37La2O3·63TiO2 glass by r²SCAN with HSE06's shift (remark: a learned potential made the glass) => theoretical optical gap E_opt from Tauc extrapolation 4.54 eV, refractive index n at λ = 633 nm 2.145
82Ta2O5·18Al2O3 glass by r²SCAN with HSE06's shift (remark: a learned potential made the glass) => theoretical optical gap E_opt from Tauc extrapolation 4.67 eV, refractive index n at λ = 633 nm 2.043
17Al2O3·29.2PbO·53.8TeO2 glass by r²SCAN with HSE06's shift (remark: a learned potential made the glass) => theoretical optical gap E_opt from Tauc extrapolation 3.76 eV, refractive index n at λ = 633 nm 2.063
72HfO2·20PbO·8TiO2 glass by r²SCAN with HSE06's shift (remark: a learned potential made the glass) => theoretical optical gap E_opt from Tauc extrapolation 3.95 eV, refractive index n at λ = 633 nm 2.147
Al0.65Zr0.27Hf0.08O0.67N0.67 glass by r²SCAN with HSE06's shift (remark: a learned potential made the glass) => theoretical optical gap E_opt from Tauc extrapolation 3.75 eV, refractive index n at λ = 633 nm 2.171
amorphous Hf68Si32 oxide by r²SCAN with HSE06's shift (remark: a learned potential made the glass) => theoretical optical gap E_opt from Tauc extrapolation 5.67 eV, refractive index n at λ = 633 nm 1.910
amorphous Sn53Al24Si23 oxide by r²SCAN with HSE06's shift (remark: a learned potential made the glass) => theoretical optical gap E_opt from Tauc extrapolation 3.22 eV, refractive index n at λ = 633 nm 1.831
amorphous Zr73Sr27 oxynitride with 27% N by r²SCAN with HSE06's shift (remark: a learned potential made the glass) => theoretical optical gap E_opt from Tauc extrapolation 3.40 eV, refractive index n at λ = 633 nm 2.267